DFT (r2SCAN) run on aluminium nitride (P6₃mc), WZ, (112̄2)[1̄1̄23] shear loading, other σij = 0 finished: energy increase ΔE relative to the unsheared crystal at 1.4% shear strain = 0.9 meV per atom, energy increase ΔE relative to the unsheared crystal at 3.5% shear strain = 5.6 meV per atom, energy increase ΔE relative to the unsheared crystal at 7% shear strain = 22.4 meV per atom, energy increase ΔE relative to the unsheared crystal at 10.5% shear strain = 49.7 meV per atom, energy increase ΔE relative to the unsheared crystal at 14% shear strain = 86.2 meV per atom, energy increase ΔE relative to the unsheared crystal at 17.5% shear strain = 130.2 meV per atom